Simulation summary

1. B<sub>2</sub>MgO<sub>6</sub>Ti (R-3), substitutional bismuth impurity at the titanium site (Bi<sub>Ti</sub>), substitution level 1/4: MACE-MPA-0 (machine-learned potential) substitutional energy 5.90 eV
2. AuInTe<sub>2</sub> (R3m), substitutional antimony impurity at the tellurium site (Sb<sub>Te</sub>) (next to 3 Au and 1 In), substitution level 1/14: SevenNet-l3i5 (machine-learned potential) substitutional energy 0.28 eV